Computed values

Within a mean-field microkinetic model on rev-vdW-DF2 (worse than guessing on published processes), thermal ALD of Al3Ti on Al-terminated Al3Ti(110) from Ti(CH3)Cl3, then AlCl3, then H2 (doses: 10 Pa for 2 s then 100 Pa for 10 s then 100 Pa for 10 s, with 5 s purges) (remark: this model missed its lab check; the model has no sink for the precursor's carbon, so any that stays limits growth; saturation is unsure, as dense layers rebuild the surface; no growth of Al3Ti, with solid TiC favoured; that may be false, as this functional puts deposition too far uphill) is found to have a net areal density of Al atoms added per cycle at 200 °C of 0.00 atoms/nm², a net areal density of Ti atoms added per cycle at 200 °C of 0.00 atoms/nm², a net areal density of Al atoms added per cycle at 300 °C of -0.30 atoms/nm² and a net areal density of Ti atoms added per cycle at 300 °C of -0.10 atoms/nm². Within r2SCAN-D4//ωB97X-D3(BJ), the gas-phase dissociative electron attachment e⁻ + Nb(NEt2)2 → Nb(NEt2) + NEt2⁻ (remark: not checked against measurements) is found to have a 0 K thermochemical threshold energy of 2.86 eV. Within transition-state theory on r2SCAN+rVV10, the etch step HBr(g) → Br (on 1 Ga) + H (on 1 O) (HBr splitting its H-Br bond, starting over Ga and O) on fluorinated β-Ga2O3(010), with 2.9 terminal F and 8.7 bridging F per nm² (1.37 nm² slab model) (remark: not checked against measurements; the surface is metastable, as it has a lower form) is found to have a log10 reaction rate (s⁻¹ per free site, from gas, 1 Torr, 600 °C) of 4.0, a log10 of the rate constant in s⁻¹ for reaction from the adsorbed state at 25 °C of 5.3, a log10 of the rate constant in s⁻¹ for reaction from the adsorbed state at 250 °C of 8.4 and a log10 of the rate constant in s⁻¹ for reaction from the adsorbed state at 600 °C of 10.1. LaAg2Si2 (space group I4/mmm) (r2SCAN structure) was studied in r2SCAN with spin–orbit coupling + Boltzmann transport with a constant relaxation time (remark: the same calculation in r2SCAN missed its lab check on Hall coefficients for a constant mean free path), where its weak-field ordinary Hall coefficient at 295 K with the magnetic field along the a axis equals 2.15 ×10⁻¹⁰ m³/C, its initial slope dρ_H/dB of the ordinary Hall resistivity at 295 K for B ∥ c (negative if electron-like) equals -0.023 ×10⁻¹⁰ m³/C and its low-field ordinary Hall constant at 295 K, averaged over field directions (positive if hole-like) equals 1.43 ×10⁻¹⁰ m³/C. the gas-phase dissociative electron attachment e⁻ + Mo(NtBu)H2 → MoH2 + NtBu⁻ was studied in CCSD(T)//ωB97X-D3(BJ) (remark: not checked against measurements; some of this molecule's thresholds have a large triples correction), where its 0 K thermochemical threshold energy equals 4.43 eV. Mg diffusion by exchange with a vacancy in tungsten silicide (space group No. 139) (at a Si lattice site with a paired Si vacancy, rich limits bounded by the pure elements or by spontaneously forming vacancies, no competing compounds included) was studied in optB86b-vdW on r2SCAN geometries (remark: the same calculation in r2SCAN missed its lab check; may not be converged with the cell's size; diffusion in real samples may be far faster), where its W-rich activation energy for diffusion via equilibrium vacancies equals 2.30 eV and its Si-rich activation energy for diffusion via equilibrium vacancies equals 2.76 eV. V_Al in Al2Y (space group No. 227) was studied in r2SCAN (remark: this method missed its lab check on diffusion in compounds), where its migration barrier equals 0.94 eV and its diffusion activation energy Q, E_f + Em, stoichiometric composition at 300 °C equals 2.68 eV. An O atom (bonded to 1 In and 2 Ga; 2.24 Å from the defect) at an O vacancy (charge +2; the missing O was bonded to 1 In and 3 Ga; nearest metals Ga at 2.2 Å, In at 2.3 Å, Ga at 2.5 Å, Ga at 2.6 Å and Ga at 3.0 Å) in amorphous In-Ga-Zn-O (In:Ga:Zn = 1:3:2) was studied in LAK on r2SCAN geometries (remark: such values missed their lab check; a learned potential made the glass), where its nuclear quadrupole coupling constant C_Q of ¹⁷O equals 5.53 MHz. Within transition-state theory on HSE06-D3(BJ)//r2SCAN+rVV10, the reaction [C4H10O3Si]H* + RuO4 → [C4H10O3Si]ORuO2(OH)* at a full inhibitor layer of butyltrihydroxysilane (bound by Si(nBu)(OH)3 + NH2* → SiC4H11O3* + NH3; 3.4 per nm²), less one molecule per cell, on a-Si3N4 surface bearing 4.3 NH2 groups and 4.3 NH groups per nm² (in-plane cell area 1.16 nm², pressure of the gas 10 Pa) (remark: not checked against measurements; its edge-sharing tetrahedra may be unusually reactive; one patch of a glass that a learned potential made; the reference layer relaxed to a lower form; the slab has a lower form; with estimated vibrations) is found to have a kB T² d ln k/dT for the reaction from the adsorbed state at 250 °C of 1.13 eV, a decadic logarithm of the rate coefficient in s⁻¹ for reaction out of the adsorbed state at 250 °C of 1.7, a decadic logarithm of the reverse reaction rate constant, k in s⁻¹, at 250 °C of -8.6 and a base-10 logarithm of the reactive sticking coefficient, 250 °C of -6.9. the decomposition of surface-bound CH3CHC(O)CHCHCHC to surface-bound CH3CHC(O)CCHCHC and hydrogen adatom on Ir(111) was studied in harmonic transition-state theory on r2SCAN+rVV10//rev-vdW-DF2 (remark: the same calculation in rev-vdW-DF2 missed its lab check on barriers), where its base-10 logarithm of the forward reaction rate constant in s⁻¹ at 200 °C equals 5.1, its base-10 logarithm of the forward reaction rate constant in s⁻¹ at 300 °C equals 6.6, its base-10 logarithm of the forward reaction rate constant in s⁻¹ at 400 °C equals 7.6 and its log10 of the site-normalized backward rate constant in s⁻¹ at unit coverages, 300 °C equals 7.1. The band of the bend of OH bonded to Si (the higher in wavenumber of 2 such; 7 modes per cell) on α-quartz SiO2(0001) with 9.7 geminal silanols per nm² (A_cell = 1.4 nm²) was studied in r2SCAN+rVV10 (remark: such values missed their lab check in r2SCAN+rVV10), where its lowest harmonic normal-mode frequency within the band equals 1062 1/cm and its position of the band's highest-lying mode in the harmonic approximation equals 1097 1/cm. Within r2SCAN, N on O's site in amorphous InGaZnO4 (cooled at 270 K/ps) (at an O site originally bonded to Zn at 2.00 Å, Zn at 2.00 Å, In at 2.09 Å, Ga at 2.26 Å) (remark: a learned potential made the glass; not checked against measurements, and a related check on crystals missed; the RPA puts such levels lower in energy; one site in one model; includes a lasting rearrangement of the glass) is found to have an Ec − ε(−1/+1) of 0.28 eV. a shorted capacitor of polar (Pca21) Hf0.5Zr0.5O2 (001) between Ti-ended TiN(111) electrodes (8 cation planes thick, ordered alloy, rock-salt TiN strained to fit the film, abrupt single-domain model, polarization counted from cubic fluorite, with 1/2 N added for each outermost cation at its top interface, at the bottom electrode) was studied in TASK on r2SCAN+rVV10 geometries (remark: the same calculation in r2SCAN+rVV10 missed its lab check; a band edge is near the Fermi level in r2SCAN+rVV10, so carriers may spill into the film; includes any change in the interface's bonding), where its switching-induced shift of the electron injection barrier (P away from minus toward the electrode) equals 0.41 eV. oxygen vacancy near the a-Al2O3/a-SiO2 interface (at a depth of 4.5 Å in amorphous SiO2 from interface 2, 2-fold coordinated by Si) was studied in HSE06 (remark: one site in one model; not converged with the cell's size; this method missed its lab check; includes rebonding), where its total mass-weighted displacement, +2/0 equals 12.9 amu^½ Å. the gas-phase dissociation SnCl2(PMe3)⁺ → SnCl(PMe3) + Cl⁺ was studied in ωB97M-V//ωB97X-D3(BJ) (remark: not checked against measurements), where its 0 K dissociation energy equals 9.09 eV. One He atom in amorphous phase of Ta2O5 was studied in rev-vdW-DF2 on r2SCAN+rVV10 geometries (remark: not checked against measurements; a learned potential made the glass), where its binding energy at the deepest site in the host (free gas as zero, negative if bound, median across 5 cells) equals -0.01 eV. Within B2GP-PLYP-D3(BJ)//ωB97X-D3(BJ), gaseous AlBr3(CO) (name: tribromo(carbonyl)aluminium) (remark: not checked against measurements) is found to have an IE_v of 10.33 eV, an adiabatic ionisation potential (AIP) of 9.93 eV, a vertical electron affinity of 0.40 eV, an adiabatic electron affinity Eea of 1.67 eV and a first VDE of the corresponding monoanion of 2.72 eV. gaseous Mo(NtBu)2F2 (name: bis(tert-butylimido)difluoromolybdenum) was studied in B2GP-PLYP-D3(BJ)//ωB97X-D3(BJ) (remark: not checked against measurements), where its vertical electron affinity equals -0.31 eV, its adiabatic electron affinity Eea equals 0.88 eV and its first VDE of the corresponding monoanion equals 1.52 eV. Within r2SCAN, O on C's site next to a vacancy of C in rock-salt TiC (space group Fm-3m) (in the lowest form on its migration path) (remark: a rival form or path lies close; not checked against measurements) is found to have a lowest principal elastic dipole moment (positive sign: defect expands the lattice) of -0.9 eV, an intermediate eigenvalue of the elastic dipole tensor (positive for lattice expansion) of -0.3 eV and a P1 (elastic dipole principal values ordered P1 ≥ P2 ≥ P3, positive for dilatation of the crystal) of 0.4 eV. the ligand-dissociation step Ru(cyclo[CCHCHCHCHCH])* ⟶ Ru* + cyclo[CCHCHCHCHCH]* at the Ru(10-11) surface was studied in rev-vdW-DF2 (remark: this method missed its lab check), where its intrinsic activation energy of the surface step, from the adsorbed reactant equals 0.48 eV. The recoil ejection of CuF from the surface of (111)-oriented copper with 4.6 × 10¹⁴ fluorine atoms/cm² added to its bare surface (kick along the outward normal to the group CuF as a whole with ligands that it shared with its neighbours, which has 9 Cu-Cu and 2 F-Cu bonds to the surface and whose Cu lies 1.45 Å below the highest atom, 0.66 nm² cell at 0 K, one trajectory after a recoil of 5.387 eV) was studied in r2SCAN molecular dynamics (remark: may be off, as the trajectory didn't conserve energy well), where its ΔE_pot at 155.03 fs equals 4.46 eV. Within PBEsol ΔSCF on r2SCAN+rVV10 geometries, a C atom (in C12H13Ru; bonded to H and 2 C, and to Ru of the surface; one of 2 alike) of reacted (benzene)(1,3-cyclohexadiene)ruthenium (split into C12H13Ru (on Al and Ru) and H (on Ru)) on pristine RuAl(110) (at a coverage of 1.00/nm²) (remark: not checked against measurements; other products may be lower) is found to have a core-level C 1s binding-energy shift (relative to C bonded to H, 2 C and Ru in gaseous Ru(C6H6)(chd), 1.42, 1.42 and 2.21 Å from its heavy neighbours, after adding the adsorbate-free surface's work function) of -1.30 eV. the reaction (Cp)* → cyclo[CCHCHCHCH]* + H* on Al/Ni-terminated NiAl(110) precovered with 12.8 Al per nm² (lateral cell area: 0.94 nm²) was studied in optB88-vdW//rev-vdW-DF2 (remark: not checked against measurements; the surface itself rearranges), where its ΔE of reaction with adsorbates at infinite separation equals 0.48 eV. Within HSE06 on r2SCAN geometries, an O atom (bonded to 1 In, 1 Ga and 2 Zn; to 1 In, 1 Ga and 1 Zn without the defect; 3.55 Å from the defect) at an O vacancy holding one H (charge -1; as H on metal; the missing O was bonded to 2 In and 1 Ga; nearest metals In at 1.7 Å, In at 1.8 Å, In at 2.1 Å, In at 3.0 Å and In at 3.6 Å) in amorphous In-Ga-Zn-O (In:Ga:Zn = 4:1:1) (remark: such values missed their lab check; a learned potential made the glass; it may ionize in a larger cell; metals trap two of the electrons, and in HSE06 such forms are almost never as stable as charge +1) is found to have a nuclear quadrupole coupling constant C_Q of ¹⁷O of 2.69 MHz.